Simulation summary

compound & symmetry & case & functional & work function [eV] \\
\hline
ScHfN2 & R-3m & (11-20) surface, 4.8 Å film & HSE & 2.78 \\